First-principles data

According to MS2, LiHS (lithium hydrosulfide) (Pmc2<sub>1</sub>) (remark: doubtful: it includes the strain energy of another functional's geometry) has an energy relative to the Pcca structure of -0.040 meV/atom.